Computed values

r2SCAN run on Sc4Se3S2 in C2/m finished: line resistivity at 8 nm linewidth and 300 K (square cross-section, r2SCAN with any spin-orbit coupling correction) = 71.1 micro-ohm cm, τ_Drude (300 K, r2SCAN, SOC-corrected where applicable) = 9.3 fs, ρ_ph(77 K) from Ziman's formula (r2SCAN, with any SOC correction) = 7.16 micro-ohm cm, ω_p (r2SCAN + SOC correction, if any) = 3.17 eV, temperature coefficient of resistivity (TCR) due to electron-phonon scattering at 300 K = 0.371 % per K, maximum-to-minimum directional resistivity ratio from r2SCAN with any spin-orbit coupling correction = 1.32
r2SCAN run on MgCd2ZnTe4 in I-4 finished: G = 16 GPa, Young modulus = 43 GPa
r2SCAN+DMFT at 600 K with a fixed double counting run on Fe2Co3Ge in P-3m1, double counting: fixed, bands: r2scan, kelvin: 600 finished: resistivity change with the assumed scattering rate scaled by 0.1 = 7 %, DMFT-calculated S²/ρ in the PM phase at 600 K = 3.2 μW/(cm K²), electronic contribution to the thermal conductivity of the paramagnetic phase at 600 K (DMFT) = 9.6 W m-1 K-1
HSE06 with spin-orbit coupling run on AgIn3As2Se2 in P-4m2 finished: E_g (HSE06+SOC) = 0.40 eV, signed inversion gap at the HSE06 level (positive if normal, negative if inverted) = 0.49 eV
HSE06 with spin-orbit coupling where it matters, at 300 K run on AgZnGaS3 in Cm finished: n-type DOS effective mass m_d* at the HSE06 level = 0.21 m0
PBEsol run on Sc3CrC3 in Cmcm finished: mean atomic volume = 13.0 A^3/atom
the Boltzmann equation for a metal (on r2SCAN's electron-phonon coupling, with PBEsol's spin-orbit correction) run on Hf4AlP in P4/mcc, spin-orbit: if heavy finished: ρ_ph(300 K) = 36.16 micro-ohm cm, minimum over directions of the phonon-limited resistivity ρ at 300 K (r2SCAN, with SOC correction if any) = 22.73 micro-ohm cm, maximum-to-minimum directional resistivity ratio from r2SCAN with any spin-orbit coupling correction = 2.26, electronic mean free path ℓ at T = 300 K from r²SCAN, with any spin–orbit coupling correction included = 7.3 nm, τ_Drude (300 K, r2SCAN, SOC-corrected where applicable) = 13.4 fs, line resistivity at 8 nm linewidth and 300 K (square cross-section, r2SCAN with any spin-orbit coupling correction) = 31.2 micro-ohm cm
r2SCAN+rVV10 run on NaLa3Te4 in I4/mmm finished: bulk modulus B_0 = 51 GPa
r2SCAN+rVV10, harmonic run on LaInS3 in Pnma, element: In finished: frequency of the lowest-lying optic mode at the Brillouin-zone centre (r²SCAN, imaginary taken as negative) = 58 1/cm, ω_max(Γ) (r2SCAN, no LO-TO splitting) = 326 1/cm, minimum r2SCAN phonon frequency at cell-doubling zone-boundary points (negative if imaginary) = 33 1/cm, r²SCAN minimum phonon frequency (negative if imaginary, otherwise set to 0) = 0 1/cm, highest r2SCAN phonon frequency = 328 1/cm, mean phonon wavenumber at the r²SCAN level = 181 1/cm
r2SCAN run on PaPt2Al in P6_3/mmc finished: net magnetization = 0.00 μB per atom
perturbation theory (r2SCAN) run on lead hexaselenohypodiphosphate in P2_1/c finished: electronic contribution to the dielectric constant as entered in AMSET = 9.3
r2SCAN+rVV10 run on Th2Hg(111) slab in I4/mcm finished: E_surf = 1.35 J m⁻²
r2SCAN+rVV10 run on Ca2Al2Se5 in P-3m1 finished: formation energy = -1.52 eV per atom
r2SCAN run on Zr2Fe3Ge in P6_3/mmc finished: maximum on-site magnetic moment = 2.34 μ_B, μ_0M = 0.59 T, abs(P(E_F)) = 29 %, E(lowest non-FM order) − E(FM) = 9 meV per magnetic atom
r2SCAN run on Zr2Zn3Al in Pmm2 finished: ρ = 6.52 g/cc, signed distance to the hull of all other phases (positive above) = 12 meV/atom, cohesive energy (E_coh) = 3.67 eV per atom, DOS at the Fermi level = 0.46 per eV per atom
r2SCAN run on B-phase vanadium dioxide finished: TD-DFT optical penetration depth δ_p at λ = 30.4 nm = 18.1 nm, TD-DFT optical penetration depth δ_p at λ = 58.4 nm = 8.9 nm, R(30.4 nm) from TDDFT = 0.50 %, R(58.4 nm) from TDDFT = 6.3 %
r2SCAN+rVV10 run on B2 lead selenide(221) slab finished: E_surf = 0.23 J m⁻²
r2SCAN run on Y6C2N in C2/m finished: ρ = 4.71 g/cc, signed distance to the hull of all other phases (positive above) = 21 meV/atom, cohesive energy (E_coh) = 5.67 eV per atom, DOS at the Fermi level = 0.56 per eV per atom
r2SCAN with the gap of HSE06, with independent particles run on La5Os2O12 in C2/m finished: optical constant k of the film at 365 nm = 0.12, film RI at 365 nm = 2.62
r2SCAN run on Ba5Al6O14 in Cmc2_1 finished: mean atomic volume = 15.3 A^3/atom
r2SCAN run on Mg6GeO8 in Fm-3m finished: mean atomic volume = 9.8 A^3/atom
r2SCAN+rVV10 run on rhombohedral germanium selenide finished: G = 27 GPa, Young modulus = 67 GPa
r2SCAN run on K3AlTe3 in P2_1/c finished: lattice thermal conductivity along the a axis at 300 K from the Boltzmann transport equation with r2SCAN = 0.42 W m-1 K-1, lattice thermal cond. κ_latt ∥ b (T = 300 K, r2SCAN, Boltzmann eq.) = 0.36 W m-1 K-1, phonon thermal conductivity along the c axis at 300 K from r2SCAN Boltzmann transport calculations = 0.35 W m-1 K-1, phonon mean-free-path at a normalised accumulated thermal conductivity of 0.5 at 300 K (Peierls–Boltzmann equation, r²SCAN) = 14.6 nm, Tr(κ_L)/3 of the isotopically pure material at 300 K (BTE, r2SCAN functional) = 0.38 W m-1 K-1, fractional four-phonon contribution to the inverse lifetime of heat-carrying phonons at 300 K from Boltzmann transport theory at the r2SCAN level = 10.5 %
PBEsol run on YTa2N4 in Cmcm finished: line resistivity at 8 nm linewidth and 300 K (square cross-section) = 76.5 micro-ohm cm